formula, symmetry, method, field gradient Vzz (Si) [×10²¹ V/m²], field gradient's asymmetry (Si)
Sc3CuIn3Si2, #189, r²SCAN, -3.04, 0.00